{"formula": "Cu3Au-type HfIr3", "xc": "DFT-LDA", "average DOS within approximately ±0.2 eV of the Fermi level [states/eV per atom]": 0.672, "mean magnitude of the group velocity on the Fermi surface [10⁵ m/s]": 5.225}
{"formula": "VTaN2", "sg": "Imm2, No. 44", "xc": "GGA-PBE", "ΔE_f [eV/atom]": -1.15}
{"formula": "IrCu", "sg": "P4/mmm", "xc": "GGA-PBE", "average DOS within approximately ±0.2 eV of the Fermi level [states/eV per atom]": 1.565, "mean magnitude of the group velocity on the Fermi surface [10⁵ m/s]": 3.337, "G_Hill [GPa]": 71.67, "E_VRH [GPa]": 194.6, "single-crystal elastic constant C11 [GPa]": 355.6, "single-crystal elastic constant C12 [GPa]": 185.4}
{"formula": "CaSiO3", "sg": "R-3c", "case": "on the lattice of CaCO3", "xc": "HSE06@PBE", "calculated band gap [eV]": 5.52}